Simulation summary

At the r2SCAN+rVV10//rev-vdW-DF2 level, the H-transfer step from adsorbed BH2Cl to the Co(0001) surface, BH2Cl* → BHCl* + H* (remark: the same calculation in rev-vdW-DF2 missed its lab check) shows an activation barrier from the adsorbed reactant of 0.34 eV and an energy of the transition state relative to the gas-phase reactant of -1.85 eV.
According to optB88-vdW//rev-vdW-DF2, the decomposition of surface-bound N2H4 to surface-bound NH2NH and H on Mo(110) with 12.5 coadsorbed NH per nm² (lateral cell area: 1.12 nm²) (remark: the same calculation in rev-vdW-DF2 missed its lab check on clean surfaces' barriers; the barrier may be too high, as the path starts above the reactants' lowest state) has an activation barrier from the adsorbed reactant of 1.11 eV, a reverse activation barrier from the separately adsorbed products of 1.58 eV and an energy of the transition state less that on the clean surface, both relative to the gas of 1.42 eV.